Simulation summary

Within r2SCAN+rVV10, YCu2Te3 (C2/m) is found to have a compression modulus of 38 GPa.
Within r²SCAN, HfCoGe2 (P4/nmm, No. 129) is found to have an average volume per atom of 15.8 Å^3/atom.
chalcopyrite silver indium telluride was studied in G0W0@r2SCAN, before the exciton, where its computed fundamental gap from G0W0 without electron–hole interaction equals 0.96 eV.
Dy5Si2B8(001) surface (P4/mbm, No. 127) was studied in r²SCAN (remark: on the Dy side of (001), nearest to Dy), where its energy of dissociatively adsorbed CH4 with adjacent fragments, using the r²SCAN functional equals -1.54 eV.
Within r2SCAN+rVV10, Hf2Ag(211) surface (I4/mcm, No. 140) is found to have a surface energy of 1.76 J m⁻².
Within r2SCAN+rVV10, LiHg2GaS4 (I-42m, No. 121) is found to have a hydrogenic donor binding energy of 14.1 meV, a hydrogenic donor radius of 36.8 Å and a static dielectric constant for point-charge screening of 14.0.
Within r²SCAN, CuAuAl2O4 (P-6m2) is found to have a G-modulus of 82 GPa and an E of 216 GPa.
C-type praseodymium(III) oxide was studied in r²SCAN, where its ΔEf equals -3.58 eV atom⁻¹. In the lab, it shows a formation enthalpy of -1827.6 kJ/mol (cubic, 298 K).
PaSbO5 (C2/c, No. 15) was studied in HSE06, where its computed energy band gap equals 4.43 eV.
Within r2SCAN+rVV10, MgZnSn2As4(110) surface (I-4, No. 82) is found to have a surface energy of 0.78 J m⁻².
Mg2GeO4 (Pnma) was studied in an optimally tuned hybrid (PBE-based, with a spin-orbit correction), where its computed smallest vertical gap minus fundamental gap at the optimally tuned hybrid level equals 0.00 eV.
Mn on Al's site in Al4C2SeS (I-4) was studied in the study of a defect in HSE06 (with r2SCAN's lattice and size correction), where its depth of the defect donor level from the conduction band edge (HSE06 hybrid functional) equals 1.71 eV, its defect acceptor ionization energy EA − EV calculated with HSE06 equals 1.35 eV and its deepest defect transition level measured from the nearer of the VBM and CBM (HSE06) equals 0.94 eV.
Within r²SCAN, AgZnInSe3 (C2221, No. 20) is found to have a computed smallest direct band-gap energy Eg,dir of 0.68 eV.
Within r²SCAN, NbMo (Pm-3m) is found to have a ΔEf of -0.13 eV atom⁻¹.
Bi24InGa7O48 (Cm, No. 8) was studied in r2SCANh, where its magnetic moment equals 0.00 μB per atom.
The (10-11) surface of LaCo4B (P6/mmm) was studied in r²SCAN, where its workfunction equals 3.29 eV.